Computed values

* Rb2MgGeCl6 (Pmc21): r²SCAN+rVV10 volume 26.6 Å³/atom
* Pb2TiSnO6 (I4mm): HSE06 calculated least direct gap 3.80 eV, density 8.69 g/cm³, energy above competing phases 69 meV/atom
* RbBr2 (I4/mmm): r²SCAN+rVV10 volume 38.1 Å³/atom
* Na3BN2 (Immm): r2SCAN energy of formation -0.55 eV/atom
* LiNiSb (R-3m): PBEsol net moment 0.00 μB/atom
* ThNCl (P4/nmm), temperature: 300: Boltzmann equation in PBEsol mean lattice thermal conductivity at 300 K by the Boltzmann equation in PBEsol 7.88 W/(m K)
* Zr2BN (Cmcm): PBEsol, quasi-harmonic to first order mean linear thermal expansion at 300 K by PBEsol 5.4 10⁻⁶/K, mean linear thermal expansion from 300 to 1000 K by PBEsol 6.6 10⁻⁶/K, mean Grüneisen parameter at 300 K by PBEsol 1.36
* LaIn2Sn (P4/mmm): r2SCAN phonon-limited resistivity at 300 K 16.9 μΩ cm
* NaBeF3 (C2221): HSE06 calculated least direct gap 9.99 eV
* SbSeI (Pnma): an independent-particle absorption spectrum (r²SCAN+D4, shifted to HSE06's gap) electronic permittivity by independent particles 10.11, long-wave birefringence by independent particles 0.588, long-wave refractive index by independent particles 3.18, calculated height of the onset of absorption above the band gap 0.11 eV
* KYSi (P4/nmm): r2SCAN density 2.51 g/cm³, energy above competing phases 238 meV/atom, cohesive energy 3.58 eV/atom
* InSbSe2 (R3m): r²SCAN, of the electrons alone, at long wavelengths refractive index 4.434, birefringence 0.263
* LiPt2Sb (Fm-3m): r2SCAN energy of formation -0.48 eV/atom
* Th2N2ClF (P4/nmm): r2SCAN net moment 0.00 μB/atom
* BaZnSbH (P3m1): HSE06 calculated band gap 1.66 eV
* InBr2 (Pnna): r²SCAN+rVV10 calculated Kane energy of the transition across the least direct gap 0.00 eV
* spinel CdIn2Se4 (Fd-3m): r²SCAN+rVV10 mean electron mass 0.08 m_e; vs observed: CdIn2Se4 (phase not stated): electron mass 0.15 m_e
* Zn3BeTe4 (I-42m): r²SCAN, of the electrons alone, at long wavelengths birefringence 0.010, refractive index 2.758
* Pd2CuIn (I4/mmm): PBEsol phonon-limited resistivity at 300 K along the best direction 2.37 μΩ cm, ratio of the highest to the lowest resistivity by direction 1.90, phonon-limited resistivity at 77 K by Ziman's formula 0.64 μΩ cm, rise of the phonon-limited resistivity with temperature at 300 K 0.35 % per K, Drude lifetime of the electrons at 300 K 29.5 fs, plasma energy in PBEsol 6.91 eV
* Rb2KBi (P63/mmc): r²SCAN+rVV10 net moment 0.00 μB/atom
* AgGaSiSe4 (Pc): r2SCAN energy of formation -0.52 eV/atom
* SrCuI3 (I-4m2): HSE06 calculated least direct gap 2.30 eV, density 4.44 g/cm³, energy above competing phases 117 meV/atom
* cubic perovskite KPaO3: r²SCAN+rVV10 static permittivity 18.4
* VSbO4 (Cc): r²SCAN+rVV10 density 5.36 g/cm³, energy above competing phases 42 meV/atom, cohesive energy 5.29 eV/atom; vs observed: VSbO4 (P42/mnm): density 5980 kg/m³